First-principles data

When the gas-phase reaction TeHBr → TeH + Br is calculated with r2SCAN-D4//PBE0-D3(BJ) (remark: spin-orbit coupling is treated only roughly), the bond dissociation enthalpy at 298 K is 203.1 kJ/mol.